Q: What does HSE give for CdMgSSe in No. 8?
A: The theoretical density is 3.989 g/cm3, the mean nearest-neighbour distance is 2.520 Å, the unit-cell parameter a is 15.42 Å, the lattice parameter b is 4.187 Å, the unit-cell edge length c is 9.929 Å and the β (conventional cell) is 105.2 °.

Q: What does HSE give for the (100) surface of Cs2AuMnBr6 in I4/mmm (15.4 Å film)?
A: The maximum spin magnetic moment on a single atom is 4.110 Bohr magnetons.

Task: estimate the SG4 result for a substitutional iron impurity at the rhodium site in Rh2YbSi2 in No. 139 (1 of 10 replaced) (remark: doubtful).
Answer: density of states N(E) averaged over approximately E_F ± 0.4 eV 0.368 states/eV per atom

Q: What does DFT-LDA give for a substitutional gallium impurity at the germanium site in Au2CaGeS2Se2 in No. 5 (1 of 4 replaced)?
A: The calculated max. energy gap near E_F is 0.731 eV and the calculated energy gap between occupied and unoccupied states is 0.000 eV.

Q: What does PBEsol+D3 give for Mg6Ba2Ge3 in No. 157?
A: The density of states N(E) averaged over approximately E_F ± 0.4 eV is 0.393 states/eV per atom.

Q: What does GGA-PBEsol give for Sn substituting for Nb in monoclinic AlNbO4 in C2/m (25% Sn)?
A: The total spin moment m_s of the cell is 1 Bohr magnetons and the maximum spin magnetic moment on a single atom is 0.489 Bohr magnetons.

Task: estimate the PET-OMat-S (machine-learned potential) result for RhZnLaGe2 in No. 119.
Answer: volume 19.3 Å^3/atom

Task: estimate the rVV10 result for a two-dimensional crystal of HfTl2Se3 in No. 11 (layer count 1).
Answer: calculated band gap 0.85 eV

Q: What does GGA-PBEsol give for the (11-20) Y2Cs2S3Te surface in No. 156 (8.3 Å thin film)?
A: The calculated band gap is 1.88 eV.

Q: What does MACE-MPA-0 (machine-learned potential) give for a neutral manganese vacancy defect in IrMn3 in No. 221 (32-atom supercell, Mn-rich conditions)?
A: The ΔE_f is 1.88 eV.

Q: What does r²SCAN give for a substitutional copper impurity at the iridium site (next to 12 Ir) in Ir3Ru in No. 187 (1 of 27 replaced)?
A: The density of states N(E) averaged over approximately E_F ± 0.4 eV is 0.993 states/eV per atom.

Task: estimate the OFR2 result for a neutral C interstitial in SrAl in Cmcm (32-atom cell, Al-rich) (remark: doubtful: it includes the strain energy of another functional's geometry).
Answer: ΔE_f 0.77 eV

Q: What does r²SCAN give for the (010) surface of Ag2InSe2S in Cc (18.7 Å film)?
A: The γ_surf is 0.41 J/m2.

Q: What does GGA-PBEsol give for the (001) SnNb4Se8 surface in No. 216 (10.5 Å thin film)?
A: The calculated band gap is 0.00 eV.

Task: estimate the HSE result for a neutral aluminum vacancy defect (site 1 of 4) in Al7Ti3 in No. 2 (30-atom supercell, Al-rich conditions) (remark: doubtful: it includes the strain energy of another functional's geometry).
Answer: ΔE_f 1.88 eV

Q: What does r²SCAN give for the (100) surface of MnFeHfSi2 in I-4m2 (5.5 Å film)?
A: The net spin moment is 1.03 μB/atom.

Q: What does GGA-PBEsol give for Bi2La3Se in No. 164?
A: The volume is 32.5 Å^3/atom.

Task: estimate the HSE result for Ge3Si in No. 5.
Answer: calculated max. energy gap near E_F 1.183 eV and calculated energy gap between occupied and unoccupied states 1.183 eV

Q: What does r²SCAN give for AuCo4Ti in No. 216 (remark: doubtful)?
A: The unit-cell parameter a is 6.727 Å, the theoretical density is 10.48 g/cm3, the mean nearest-neighbour distance is 2.505 Å and the mean Ti–neighbor distance (16 nearest neighbors) is 2.819 Å.

Q: What does HSE give for a substitutional antimony impurity at the copper site (site 1 of 2) in PtCuF6 in No. 2 (1 of 6 replaced) (remark: doubtful: the k-mesh, or the interpolation on it, may be too coarse)?
A: The calculated energy gap between occupied and unoccupied states is 0.081 eV.

Q: What does r²SCAN give for a neutral hydrogen vacancy defect in H4CoO2Br2 in No. 12 (27 atoms/cell)?
A: The total spin moment m_s of the cell is 10 Bohr magnetons and the maximum spin magnetic moment on a single atom is 2.861 Bohr magnetons.

Q: What does WC give for In2Ti6Se in No. 225 (remark: doubtful: it includes the strain energy of another functional's geometry)?
A: The E_form is -0.35 eV per atom.

Task: estimate the r²SCAN result for a substitutional iron impurity at the nickel site (site 3 of 3) in Ni5Co3 in No. 65 (1 of 20 replaced).
Answer: unit-cell parameter a 6.884 Å, lattice parameter b 7.142 Å, unit-cell edge length c 3.470 Å, doped-site bond distance d_avg, averaged over the 12 nearest neighbours 2.487 Å and atomic volume change ΔΩ/Ω_0 0.415 %

Q: What does WC give for a neutral molybdenum vacancy defect (site 1 of 2) in MoZrN2 in No. 148 (48-atom cell, chemical potentials of the pure elements) (remark: doubtful: it includes the strain energy of another functional's geometry)?
A: The ΔE_f is 1.99 eV.

Q: What does HSE give for the (001) BiNiSe surface in No. 198 (12.3 Å thin film)?
A: The electron work function is 4.57 eV.

Q: What does GGA-PBEsol give for Cu substituting for Ge in MgLa2GeO6 in R-3 (1 in 4)?
A: The total spin moment m_s of the cell is 1 Bohr magnetons and the maximum spin magnetic moment on a single atom is 0.460 Bohr magnetons.

Experimentally, bulk BiCsS2 (β, CsSbS2 type, P21/c) has a band gap of 1.43 eV.
Q: What does PBEsol+D3(BJ) give for the (001) β-BiCsS2 surface in No. 14 (7.2 Å thin film)?
A: The calculated band gap is 1.87 eV.

Q: What does r²SCAN give for a substitutional strontium impurity at the potassium site in K2B2S7 in No. 2 (1 of 8 replaced)?
A: The total spin moment m_s of the cell is 1 Bohr magnetons and the maximum spin magnetic moment on a single atom is 0.245 Bohr magnetons.

Q: What does r²SCAN give for SnPb3S4 in No. 12?
A: The volume is 26.1 Å^3/atom.

Q: What does WC give for the (010) HfBaSe3 surface in No. 63 (10.7 Å thin film) (remark: doubtful: it includes the strain energy of another functional's geometry)?
A: The γ_surf is 0.24 J/m2.

Q: What does rVV10 give for Te substituting for Se (site 2 of 5) in Ti2Sn3Se10 in P-1 (1 in 20)?
A: The substitutional energy is 0.40 eV.

Q: What does r²SCAN give for RhCoCu2Al6 in P3m1?
A: The unit-cell parameter a is 4.073 Å and the unit-cell edge length c is 10.06 Å.